Calculated properties

Calculations on the (100) WMo2 surface in Fmmm, no. 69 (film 6.3 angstroms in thickness) with r2SCAN yield a density of states within about 0.2 eV of the Fermi level of 1.077 states/eV per atom. Calculations on monoclinic Cr3Se4 with PBEsol yield a density of states within about 0.2 eV of the Fermi level of 0.305 states/eV per atom, a spin polarisation near the Fermi level of 94.75 % and a largest spin moment on one atom of 3.431 μB. Experiment gives it an ordered moment of 4 μB (for Cr, 4.2 K, Cr I site). Calculations on B1 ScS with PBE yield a density of states within about 0.2 eV of the Fermi level of 0.510 states/eV per atom and a mean Fermi velocity of 7.466 10⁵ m/s. Calculations on the (010) surface of Ta3CN2 in Amm2 (4.6 Å film) with LDA yield a density of states within about 0.2 eV of the Fermi level of 1.058 states/eV per atom.